1. 4H-SiC with a nitrided SiO₂ dielectric on its polar faces, Si atom (bonded to 3 O at 1.60 to 1.62 Å and 1 N at 1.86 Å; 2.4 Å from the defect's centre; 2.6 Å into the amorphous SiO2 from the interface at the Si face (0001) of 4H-SiC) at interstitial H (charge +1; 1.4 Å into the amorphous SiO2 from the interface at the Si face (0001) of 4H-SiC) in a stack: r2SCAN ΔSCF on HSE06 geometries (remark: atoms' shifts narrowly missed their lab check; one small model of the interface; the frozen core made Si's shifts 12% too large in test molecules) change in the same atom's Si 2p binding energy on introducing the defect 1.12 eV